Formula, Case, Theory, Remark, Shortest bond length W-W [Å], Longest bond length W-W [Å], Shortest bond length W-C (to the adsorbate) [Å], Longest bond length W-C (to the adsorbate) [Å], Bond length W-Hf (to the adsorbate) [Å]
bare W(110) slab, "surface W atom (bonded to 10 W, and to 2 C and Hf of the adsorbate; 0.3 Å above the adsorbate-free surface's top heavy atom) beside intact adsorbed HfCp(NMe2)3, at a coverage of 0.88/nm²", r2SCAN+rVV10, "partly dissociated, with a bond stretched by over 18%", 2.75, 3.29, 2.17, 2.55, 3.23